r2SCAN meta-GGA gives orthorhombic Sr2PdPt2 (No. 71) a K_0 of 85 GPa. r2SCAN meta-GGA predicts that orthorhombic CuCoSnS4 (No. 74) has an electron band mass of 0.71 m_0.